Simulation summary

## monoclinic HfO2 in P21/c, F on O's site next to interstitial H, on the O site with 3 Hf neighbours at a mean 2.08 Å, net spin 1 μB at charge -1 and 0 μB at charge -2, in a metastable form at charge -2
r²SCAN results
remark: one charge is never the lowest (negative U); one charge would lose its carrier to a band; such values missed their lab check
E_rel (q = -1, from the q = -2 geometry): 0.64 eV
Huang–Rhys factor on the q = -1 potential energy surface, starting from the q = -2 structure: 18
effective harmonic phonon energy of the q = -1 potential energy curve in the -1/-2 configuration coordinate diagram: 24 meV
effective harmonic phonon energy of the q = -2 potential energy curve in the -1/-2 configuration coordinate diagram: 22 meV